Compound, Space group, Method, Average Bader volume of Zr [Å^3], Average Bader volume of Nb [Å^3], Average Bader volume of Au [Å^3]
AuNbZr6, I4/mmm, r²SCAN, 20.5, 22.3, 26.6